DFT results

compound, symmetry, system, theory, result
Bi2FeO6Ti, "R-3, no. 148", -, DFT (LDA), mean density of states in a window of roughly ±0.2 eV centred on EF 0.520 states/eV per atom; spin polarization ratio near the Fermi energy -100 %; highest spin moment of any atom 3.527 Bohr magnetons
Ag4Au5Sb, "P3m1, no. 156", at 16 GPa, optB88-vdW, mean density of states in a window of roughly ±0.2 eV centred on EF 0.253 states/eV per atom
B2Co3Pt, "Fmm2, no. 42", -, SOGGA, mean density of states in a window of roughly ±0.2 eV centred on EF 1.143 states/eV per atom; spin polarization ratio near the Fermi energy -56.93 %; highest spin moment of any atom 1.083 Bohr magnetons
MoS3Sr, "Pm-3m, no. 221", -, DFT-PBEsol, mean density of states in a window of roughly ±0.2 eV centred on EF 0.506 states/eV per atom